DFT results

Tb₃Al in Pm-3m
functional: r2SCAN meta-GGA
heat of formation: -0.24 eV atom⁻¹

NbFeRhPt in Pmmm
functional: r2SCAN meta-GGA
average QTAIM charge of Nb: 1.40 e
average QTAIM charge of Fe: 0.35 e
average QTAIM charge of Rh: -0.63 e
average QTAIM charge of Pt: -1.13 e

BaAuGa₂Sn in I4mm, tin-119 Mössbauer spectra
functional: r2SCAN meta-GGA
Sn isomer shift relative to CaSnO₃ or SnO₂: 2.06 mm/s
nuclear quadrupole splitting of Sn: 0.12 mm/s
tin electric field gradient (Vzz): -1.44 ×10²¹ V/m²
ηQ(Sn): 0.00

Ca₂Ni₂Rh in Immm
functional: r2SCAN meta-GGA
average Bader volume of Ca: 13.8 Å³
average Bader volume of Ni: 18.9 Å³
average Bader volume of Rh: 26.2 Å³